DFT (PBEsol) run on trigonal Cd₃Be₃S₅Te in P3m1 finished: enthalpy of formation = -0.61 eV per atom
optB88-vdW run on cubic La₃AlO in Pm3̄m finished: enthalpy of formation = -1.48 eV per atom
DFT (PBEsol) run on orthorhombic Zn₃Y₆Al₂In in Immm finished: enthalpy of formation = -0.42 eV per atom
r2SCAN meta-GGA run on Al2Ga2P2BiSb in Pmm2 finished: enthalpy of formation = -0.28 eV per atom
HSE06 hybrid DFT run on trigonal BeZn₂Se₂Te in P3m1 (remark: doubtful: it includes the strain energy of another functional's geometry) finished: enthalpy of formation = -0.76 eV per atom
SevenNet-l3i5 (machine-learned potential) run on orthorhombic La₂Sc₃P₄As in Imm2 finished: enthalpy of formation = -1.43 eV per atom
rev-vdW-DF2 run on orthorhombic WPt₂ in Immm (remark: doubtful: it includes the strain energy of another functional's geometry) finished: enthalpy of formation = -0.34 eV per atom
PET-OMat-S (machine-learned potential) run on tetragonal Ta₂Pd in I4/mmm finished: enthalpy of formation = -0.22 eV per atom
MS-PBEl run on hexagonal YAgO₂ in P6₃/mmc finished: enthalpy of formation = -2.28 eV per atom
LAK run on cubic VSi in P2₁3 finished: enthalpy of formation = -0.40 eV per atom
DFT-LDA run on CsKLi2S2 in P4mm finished: enthalpy of formation = -1.34 eV per atom
r2SCAN meta-GGA run on cubic Mg₂Sc₆O in Fm3̄m finished: enthalpy of formation = -0.72 eV per atom
SevenNet-l3i5 (machine-learned potential) run on tetragonal PdAuAg in I4mm finished: enthalpy of formation = -0.06 eV per atom
PET-OMat-S (machine-learned potential) run on Pt4NiPd3Si4 in I-42m finished: enthalpy of formation = -0.60 eV per atom
WC run on In2GaAlSbAs2P in Cm (remark: doubtful: it includes the strain energy of another functional's geometry) finished: enthalpy of formation = -0.21 eV per atom
MACE-MPA-0 (machine-learned potential) run on orthorhombic Mn₅As in Cmmm finished: enthalpy of formation = -0.11 eV per atom